{"compound": "EuW2Si2C", "space_group": "#123", "method": "r²SCAN", "bulk modulus [GPa]": 176}